{"formula": "α-Al2O3", "sg": "R-3c", "case": "Ta on Al's site, net spin 1 μB at charge -3 and 0 μB at charge -4, in a metastable form at charge -3", "xc": "HSE06", "remark": "one charge is never the lowest (negative U); an unsure charge correction", "transition level ε(-3/-4) measured from the VBM [eV]": 7.01, "transition level ε(-3/-4) measured down from the CBM [eV]": 1.10}
{"formula": "3R-molybdenum disulphide", "case": "K(i) center", "xc": "DD-RSH-CAM", "remark": "a lower state may be missing; a less sure level; may be too deep; this method missed its lab check", "transition level ε(+1/0) measured from the VBM [eV]": 1.22, "transition level ε(+1/0) measured down from the CBM [eV]": 0.10}
{"formula": "HfZrO4", "sg": "Pc", "case": "Y on Hf's site next to a vacancy of O, an ordered alloy, in its lowest form at each charge", "xc": "r²SCAN", "remark": "its two charges lie on unlike sites or axes; not checked against measurements", "transition level ε(0/-1) measured from the VBM [eV]": 3.55, "pressure coefficient of the (0/-1) transition level relative to the valence band maximum [meV/GPa]": 3, "d[EC − ε(0/-1)]/dP [meV/GPa]": 10}
{"formula": "wurtzite zinc oxide", "case": "Ru(Zn) center", "xc": "HSE06", "remark": "less sure for a partly filled d or f shell; the host's gap may be too narrow", "transition level ε(+2/+1) measured from the VBM [eV]": 1.81, "transition level ε(+2/+1) measured down from the CBM [eV]": 0.73}
{"formula": "cubic zinc sulphide", "case": "Cl(i) center", "xc": "r2SCAN with HSE06 band edges", "remark": "a lower state may be missing; the host's gap may be too narrow", "transition level ε(+1/-1) measured from the VBM [eV]": 1.79, "transition level ε(+1/-1) measured down from the CBM [eV]": 1.58}
{"formula": "α-Ga2O3", "sg": "R-3c", "case": "interstitial Pd", "xc": "DD-RSH-CAM", "remark": "a lower state may be missing; less sure for a partly filled d or f shell; the host's gap may be too wide; this method missed its lab check", "transition level ε(+3/+2) measured from the VBM [eV]": 2.51, "transition level ε(+3/+2) measured down from the CBM [eV]": 3.38, "transition level ε(+2/+1) measured from the VBM [eV]": 4.28, "transition level ε(+2/+1) measured down from the CBM [eV]": 1.61, "transition level ε(+1/0) measured from the VBM [eV]": 4.87, "transition level ε(+1/0) measured down from the CBM [eV]": 1.02}
{"formula": "diamond cubic silicon", "case": "N(Si)-Au(Si) associate, net spin 1 μB at charge +1 and 2 μB at charge 0", "xc": "HSE06", "remark": "the spin is unsure", "transition level ε(+1/0) measured from the VBM [eV]": 0.20, "transition level ε(+1/0) measured down from the CBM [eV]": 0.94}
{"formula": "cubic boron nitride", "case": "Nb(B) center", "xc": "G0W0@r2SCAN + r2SCAN relaxation energies", "remark": "less sure for a partly filled d or f shell; an unsure finite-size correction; the host's gap may be too narrow; not converged with the cell's size; not checked against measurements", "transition level ε(+2/+1) measured from the VBM [eV]": 2.27}
{"formula": "InAl3P4", "sg": "#215", "case": "Si(i) center, an ordered alloy", "xc": "HSE06", "remark": "a lower state may be missing; the guest may have taken a host atom's site; a charge may not be stable; the host's gap may be too narrow; this method missed its lab check", "transition level ε(0/-2) measured from the VBM [eV]": 2.34, "transition level ε(0/-2) measured down from the CBM [eV]": 0.06}
{"formula": "4H-silicon carbide", "sg": "#186", "case": "vacant silicon site next to a vanadium-on-silicon substitution, on the hexagonal site of Si and the quasi-cubic site of Si, net spin 2 μB at charge -1 and 1 μB at charge -2", "xc": "r²SCAN", "remark": "the spin is unsure; this method missed its lab check", "transition level ε(-1/-2) measured from the VBM [eV]": 1.94, "transition level ε(-1/-2) measured down from the CBM [eV]": 0.66}
{"formula": "zinc blende aluminum arsenide", "sg": "#216", "case": "Cr(Al) center, net spin 2 μB at charge +1 and 3 μB at charge 0", "xc": "HSE06", "remark": "may be a broken-symmetry spin state", "transition level ε(+1/0) measured from the VBM [eV]": 0.34, "transition level ε(+1/0) measured down from the CBM [eV]": 1.74}
{"formula": "an extra Mn atom in amorphous Si3N4", "case": "mean over cells' lowest sites", "xc": "r²SCAN", "remark": "not checked against measurements; a learned potential made the glass; the guest binds to a flaw of the glass in some cells; charge or spin leaves the guest in some cells; inside a band", "transition level ε(+3/+2) measured from the VBM [eV]": -0.33}